crystal	symmetry	method	mean bond length between the As site and its 3 nearest neighbours [angstrom]
As₄Cl₂CrH₁₂I	C2/m	DFT-PBEsol	1.532
Al3B3N5As	Cm	DFT-PBEsol	2.007